Computed values

With r²SCAN+rVV10 with HSE06 band edges, we obtain for Te incorporated on the Sb sublattice in Ca2AuSb in Fm-3m, #225 (at the chemical potential limit most favorable to the defect) a formation energy ΔE_f with the Fermi level at the center of the bandgap of 1.09 eV.